Compound & Method & Remark & 300 °C reverse rate constant per site at unit coverages, log10(k/s⁻¹) \\
\hline
SiHI2(ads) → SiHI(ads) + I(ads) on the Mo(321) surface & harmonic transition-state theory on rev-vdW-DF2 & this method missed its lab check on barriers; no saddle, as the path falls straight to the products; a reactant or product has no intact minimum; further bonds break past the saddle & 13.1 \\